First-principles data

Q: What does r2SCAN+rVV10 give for monoclinic (P21/c) ZrO2 with V on 3.12% of the cation sites and N on 1.56% of the anion sites (stress-free, one quasi-random Zr31VO63N cell) (remark: not checked against measurements)?
A: The energy referenced to the polar Pca21 structure is -33.4 meV per formula unit.

Q: What does HSE06 on r2SCAN+rVV10 geometries give for Si-doped t-Hf0.25Zr0.75O2 (P42/nmc, 3.12% Si on cation sites) (stress-free, Zr24Hf7SiO64 SQS supercell, one configuration) (remark: the same calculation in r2SCAN+rVV10 missed its lab check)?
A: The energy referenced to the polar Pca21 structure is -4.2 meV per formula unit.